crystal  theory  dipole moment μ [D]  highest occupied molecular orbital (HOMO) energy [eV]  calculated HOMO-LUMO separation [eV]  E_ZPE [kJ/mol]  standard molar entropy at 298 K [J/(mol K)]  harmonic wavenumber of the most intense infrared absorption [cm^-1]
gaseous MgCpEt  PBE0-D3(BJ)  0.72  -6.31  5.88  387.0  392  802